When the (001) surface of Hf3NiGe2 (space group Pnma) (10.2 Å film) is calculated with HISS, the DOS within ~0.2 eV of EF is 0.392 states/eV per atom.
When the (001) facet of orthorhombic La₂Pd₂Pt (space group Immm) (t_film = 8.0 Å) is calculated with r²SCAN, the DOS within ~0.2 eV of EF is 0.723 states/eV per atom.
When the (10-11) facet of rhombohedral AuPd₈Sn₆ (space group R-3) (t_film = 12.4 Å) is calculated with HSE12s, the DOS within ~0.2 eV of EF is 0.356 states/eV per atom.
When tetragonal LuPb₂ (space group I4/mmm) is calculated with r2SCAN+rVV10+SOC, the DOS within ~0.2 eV of EF is 0.828 states/eV per atom and the Fermi velocity averaged over the Fermi surface is 5.929 10⁵ m/s.
When tetragonal AlNNiO (space group P4/nmm) is calculated with GGA-PBEsol, the DOS within ~0.2 eV of EF is 0.507 states/eV per atom.
We ran r2SCAN+SOC on the (11-20) facet of hexagonal C₂N₂Nb₃Ta (space group P-6m2) (t_film = 7.5 Å) and found that its DOS within ~0.2 eV of EF is 0.571 states/eV per atom.
We ran BEEF-vdW on the (10-10) facet of hexagonal Al₃Nb₂Pt (space group P6₃/mmc) (t_film = 4.5 Å) and found that its DOS within ~0.2 eV of EF is 1.018 states/eV per atom.
When the (11-20) facet of hexagonal CInNbTa (space group P-6m2) (t_film = 4.7 Å) is calculated with r2SCAN+SOC, the DOS within ~0.2 eV of EF is 0.451 states/eV per atom.
When orthorhombic Ag₂In₅Sr (space group Immm) is calculated with GGA-PBEsol, the DOS within ~0.2 eV of EF is 0.318 states/eV per atom, the shear modulus (VRH average) is 21.29 GPa, the VRH-averaged elastic modulus E is 56.33 GPa, the ν (Hill average) is 0.323, the longitudinal wave velocity of the polycrystalline aggregate is 3.308 km s⁻¹ and the polycrystalline transverse sound velocity is 1.692 km s⁻¹.
When the (11-20) facet of rhombohedral Mo₃Nb₂ (space group R-3m) (t_film = 9.0 Å) is calculated with HSEsol, the DOS within ~0.2 eV of EF is 0.588 states/eV per atom.
When the (100) facet of tetragonal Al₂PtYZn (space group I4mm) (t_film = 12.2 Å) is calculated with r2SCAN+SOC, the DOS within ~0.2 eV of EF is 0.609 states/eV per atom.
We ran r2SCAN+SOC on tetragonal AgLaMgSi₂ (space group I-4m2) and found that its DOS within ~0.2 eV of EF is 0.418 states/eV per atom.
We ran r²SCAN on a film, in (11-20) orientation, of Hf₂N₃Y (film thickness ~10 Å, plane indexed on the ordered lattice) and found that its DOS within ~0.2 eV of EF is 0.345 states/eV per atom.
We ran HSE on the (010) facet of orthorhombic Au₂CoLa₅ (space group Pbam) (t_film = 18.6 Å) and found that its DOS within ~0.2 eV of EF is 0.792 states/eV per atom.
When the (11-20) facet of rhombohedral CGaHf₂ (space group R-3m) (t_film = 9.8 Å) is calculated with GGA-PBEsol, the DOS within ~0.2 eV of EF is 0.609 states/eV per atom.
When the (11-20) facet of η-N₂Ti₃ (space group R-3m) (t_film = 7.5 Å) is calculated with GGA-PBEsol, the DOS within ~0.2 eV of EF is 0.640 states/eV per atom.
We ran HSE on a film, in (110) orientation, of AgAuScY (≈10 Å thick, Ag → Cu substitution at the outermost Ag sites) and found that its DOS within ~0.2 eV of EF is 0.715 states/eV per atom.
When a (100) film of Ta4Rh5 (about 8 Å thick ({110} on the underlying cubic axes)) is calculated with DFT-LDA, the DOS within ~0.2 eV of EF is 0.873 states/eV per atom.
We ran rMS-RPBEl on the (110) surface of Li2MgIn (space group Fm-3m) (14.1 Å film) and found that its DOS within ~0.2 eV of EF is 0.400 states/eV per atom.
We ran GGA-PBEsol on the (10-10) surface of FePt2 (space group P-62m) (6.4 Å film) and found that its DOS within ~0.2 eV of EF is 0.895 states/eV per atom, its spin polarisation in the vicinity of the Fermi level is -47.56 % and its max. atomic spin moment ms is 3.203 μ_B.
When the (100) facet of orthorhombic Co₃Si (space group Pmmn) (t_film = 5.9 Å) is calculated with r²SCAN, the DOS within ~0.2 eV of EF is 0.736 states/eV per atom, the spin polarisation in the vicinity of the Fermi level is -51.50 % and the max. atomic spin moment ms is 1.700 μ_B.
We ran OFR2 on hexagonal Al₃Pd₂Sc₃Si (space group P-62m) and found that its DOS within ~0.2 eV of EF is 0.387 states/eV per atom.
We ran GGA-PBEsol on the (110) surface of Y4Au3Zn (space group P4/mmm) (12.6 Å film) and found that its DOS within ~0.2 eV of EF is 0.764 states/eV per atom.
When the (11-20) facet of rhombohedral BaCu₂In (space group R-3m) (t_film = 4.5 Å) is calculated with HISS+SOC, the DOS within ~0.2 eV of EF is 0.744 states/eV per atom.